Simulation summary

Q: What does r²SCAN give for an In atom (bonded to 6 O; 2.22 Å from the defect) at an O vacancy (charge +2; the missing O was bonded to 4 In; nearest metals In at 2.2 Å, In at 2.3 Å, In at 2.3 Å, In at 2.5 Å and In at 3.6 Å) in amorphous In-Ga oxide (In:Ga = 2:1) (remark: such values missed their lab check, which had only other elements; a learned potential made the glass)?
A: The ¹¹⁵In C_Q is 214 MHz and the quadrupolar asymmetry parameter η$_Q$ is 0.67.

Q: What does HISS give for a Ge DB (Si3≡Ge•) near the relaxed-Si$_{0.75}$Ge$_{0.25}$(001)/SiO$_2$ interface (0.5 Å into the Si0.75Ge0.25 from interface 2, total charge 0, reaction: Ge• + HF → Ge-F + H) (remark: one path at one site in one model; not checked against measurements)?
A: The initial-state energy relative to the isolated neutral dangling bond and gas-phase HF is -0.17 eV, the relative energy of the transition state (zero: separated neutral dangling bond and HF gas molecule) is 2.05 eV, the relative energy of the final state (zero: separated neutral dangling bond and HF gas molecule) is 1.40 eV and the reaction energy from isolated reactants to isolated products is 1.35 eV.

Task: estimate the LAK on r2SCAN geometries result for an O atom (bonded to 1 In and 3 Zn; 3.89 Å from the defect) at interstitial H (charge +1; as a hydroxyl; nearest metals Ga at 2.2 Å, Zn at 2.4 Å, Zn at 2.6 Å, Ga at 2.9 Å and In at 2.9 Å) in amorphous 2:1:3 indium-gallium-zinc oxide (remark: such values missed their lab check; a learned potential made the glass).
Answer: C_Q (e²qQ/h) of ¹⁷O -1.78 MHz

Q: What does RPBE on r2SCAN geometries give for La on Mo's site in MoSi2 in I4/mmm (remark: not checked against measurements; may not be converged with the cell's size)?
A: The solution energy of La relative to bulk La and bulk Mo is 6.40 eV.

Task: estimate the PBEsol on HSE06 geometries result for the ($\mathrm{Zr_{Al}}$–$\mathrm{Ge_{Al}}$) defect complex in aluminium nitride (charge -1, spin 1/2, about Cs symmetry, nucleus: N with 3 Al at 1.88 to 1.90 Å and 1 Ge at 1.98 Å, 4.09 Å from the atom with the most spin, mean of 2 alike).
Answer: ¹⁴N isotropic hyperfine coupling constant 11.6 MHz, axial part b of the ¹⁴N hyperfine interaction (A∥ = a$_{iso}$ + 2b) 1.16 MHz, ¹⁴N quadrupole coupling constant e²qQ/h 1.38 MHz and Voronoi spin population of the atom 0.025 electrons

Q: What does PBEsol on r2SCAN geometries give for $\mathrm{Sb_{Ta}}$ in tetragonal tantalum nitride Ta$_4$N$_5$ in I4/m, tetragonal (remark: not checked against measurements)?
A: The solution energy of Sb relative to bulk Sb and bulk Ta is 6.64 eV.

Q: What does r2SCAN+rVV10 + harmonic transition-state theory on rescaled rev-vdW-DF2 geometries and vibrations give for B diffusing outward at the Rh(110) surface (1.6 B nm⁻², initial state: lowest-energy site 2.15–4.3 Å deep, final state: lowest-energy site ≤ 2.15 Å deep) (remark: not checked against measurements)?
A: The log10 of the rate coefficient in 1/s at 200 °C is -6.7, the log10 of the rate coefficient in 1/s at 300 °C is -3.2 and the log10 of the rate coefficient in 1/s at 400 °C is -0.8.

Task: estimate the HSE result for P on Si's site next to a vacancy of Si in 3C-SiC in F-43m (3C polytype, charge -1, spin 1, about Cs symmetry, nucleus: C with 3 Si at 1.82 to 1.83 Å, 3.32 Å from the atom with the most spin).
Answer: ¹³C isotropic hyperfine parameter a$_{iso}$ 65.3 MHz, anisotropic ¹³C HFC A$_{aniso}$ (A∥ = A$_{iso}$ + 2A_aniso) 22.5 MHz, Voronoi spin population of the atom 0.516 electrons, l = 0 projected spin population in the atom's PAW sphere 0.027 electrons and PAW-sphere p spin population of the atom 0.259 electrons

Task: estimate the r2SCAN+rVV10 result for a F monomer on Nb(110).
Answer: nearest-neighbour distance to Nb at the preferred adsorption site 2.22 Å, perpendicular height over the clean surface's highest atom, in the most favorable site 1.40 Å, net Bader charge at the lowest-energy adsorption site -0.80 e and abs(m$_s$) of the adatom from Hirshfeld partitioning, lowest-energy adsorption site 0.00 Bohr magnetons

Task: estimate the GGA-PBEsol result for the band of the O-H stretch of hydrogen-bonded OH bonded to Si (the higher in wavenumber of 2 such; one mode per cell) at the reacting site before the step O-H* + SiMe3(NC4H8) → O-SiMe2(NC4H8)* + CH4 on amorphous SiO$_2$ surface model (OH coverage = 4.1 nm⁻²) (1.5 nm² per periodic cell) (remark: one small patch, and a learned potential made the glass).
Answer: ⟨d⟩ of the stretching bonds 0.994 Å

Task: estimate the r2SCAN on HSE06 geometries result for Pt on Ti's site in tetragonal SrTiO3 in I4/mcm (charge -1, spin 1/2, about C1 symmetry, nucleus: O with 1 Ti at 1.81 Å, 1 Pt at 2.17 Å and 3 Sr at 2.53 to 2.91 Å, 2.17 Å from the atom with the most spin) (remark: some of the distortion may be the host's own).
Answer: eQV_zz/h at the ¹⁷O nucleus -3.44 MHz and Voronoi spin population of the atom 0.111 electrons

Q: What does HSE06 on r2SCAN geometries give for an O atom (bonded to 1 In and 2 Ga; 3.51 Å from the defect) at interstitial H (charge -1; as a hydroxyl; nearest metals Ga at 2.4 Å, Ga at 2.5 Å, Ga at 2.8 Å, In at 2.9 Å and In at 3.2 Å) in amorphous In-Ga oxide (In:Ga = 1:2) (remark: such values missed their lab check; a learned potential made the glass; metals trap two of the electrons, and in HSE06 such forms are almost never as stable as charge +1; includes a lasting rearrangement of the glass)?
A: The C_Q (e²qQ/h) of ¹⁷O is 4.70 MHz.